DFT results

Task: estimate the r²SCAN+rVV10 with HSE06 band edges result for a fluorine-on-selenium substitution in Ge₄Se₉ in #29 (position 4a, x/a = 0.15, y/b = 0.34, z/c = 0.48).
Answer: zero-phonon line energy E_ZPL for capture of an electron by the defect with charge 0 1.23 eV, relaxation energy for electron capture in charge state 0 0.58 eV, mean phonon energy of the q → q − 1 electron-capture transition with q = 0 24 meV, Huang–Rhys factor S (lower bound, electron capture, q = 0) 23.6, classical energy barrier to non-radiative electron capture by the defect in charge state 0 0.19 eV and emission maximum assuming radiative electron capture by a center of charge 0 0.66 eV

Task: estimate the DFT-HSE06 result for the (10-11) Bi₆SeO₁₂ surface in #148 (outermost layer O, subsurface Se, from the bulk band edges).
Answer: E_vac − E_CBM 3.6 eV

Task: estimate the DFT-r2SCAN result for the (100) Dy₄MgRh surface in #216 (outermost layer 2 Mg, subsurface Dy).
Answer: workfunction 3.4 eV

Q: What does DFT-r2SCAN give for the (10-10) hexagonal Be₃N₂ surface (outermost layer Be₂N, subsurface Be₂N₂)?
A: The bulk CBM minus lowest unoccupied surface-state energy is 0.22 eV and the direction-averaged surface stress (tensile positive) is 2.4 N/m.

Task: estimate the r²SCAN with HSE06 band edges result for a tantalum-on-tungsten substitution in WO₃ in #113 (remark: The perfect crystal gains by a distortion that a defect or a carrier set off in another calculation, so it is probably unstable at 0 K, and these numbers are for the undistorted form).
Answer: no. of unpaired electrons for defect charge +2 1, no. of unpaired electrons for defect charge +1 0.00 and no. of unpaired electrons for defect charge -1 0.00

Q: What does DFT-r2SCAN give for the (100) BaCuScSe₃ surface in #63 (outermost layer BaCuScSe₃, subsurface BaCuScSe₃)?
A: The calculated electronic band gap of the surface is 0.87 eV.

Task: estimate the DFT-r2SCAN result for the (010) surface of NiCu in Pmmn (ending in NiCu over NiCu).
Answer: surface energy 2.1 J/m²

Task: estimate the RPA+ on HSE06's orbitals result for phosphorus interstitial migration in MgO (rock-salt, -1 charge state) (remark: this method missed its lab check).
Answer: three-dimensional diffusion barrier 1.26 eV

Task: estimate the DFT-r2SCAN result for the (100) surface of FeCr2S4 in C2/m (ending in half a plane of Fe over 2 S).
Answer: surface energy 0.7 J/m²

Q: What does r²SCAN+rVV10 with HSE06 band edges give for a niobium-on-copper antisite in KCu₂NbSe₄ in #40 (Wyckoff position 4b at (0.25, 0.39, 0.25))?
A: The zero-phonon line energy E_ZPL for capture of an electron by the defect with charge +1 is 1.26 eV, the relaxation energy for electron capture in charge state +1 is 0.15 eV, the emission maximum assuming radiative electron capture by a center of charge +1 is 1.11 eV and the luminescence band width at room temperature for capture of an electron by the defect with charge +1 is 0.20 eV.

Q: What does DFT-HSE06 give for a sulfur-on-mercury antisite in Mg₃HgS₄ in #215?
A: The acceptor ionization energy (0/−1) is 2.12 eV, the (0/−1) level's depth below the conduction band minimum is 0.86 eV, the (−1/−2) level relative to the valence band maximum is 2.29 eV and the (−1/−2) level's depth below the conduction band minimum is 0.69 eV.

Q: What does DFT-r2SCAN give for the palladium–tin anti-site defect pair in Pd₂Sn in #62 (charge: 0)?
A: The antisite pair formation energy (nearby sites) is 1.94 eV.

Q: What does DFT-r2SCAN give for the (101) CaPtAl surface in #62 (outermost layer Ca, subsurface Pt)?
A: The surface energy is 0.8 J/m².

Q: What does DFT-r2SCAN give for the (110) Sc₅Si₂Te surface in #140 (outermost layer Sc₂Te₂, subsurface 2 Sc)?
A: The workfunction is 3.0 eV.

Q: What does DFT-r2SCAN give for the (10-10) SrLaZn₂Si₂ surface in #164 (outermost layer ZnSi, subsurface SrLa)?
A: The surface energy is 1.5 J/m².

Task: estimate the r²SCAN+U result for the (100) SrFe(AsO₄)₂ surface in #12 (outermost layer O, subsurface O and As, from the bulk band edges).
Answer: E_vac − E_CBM 7.5 eV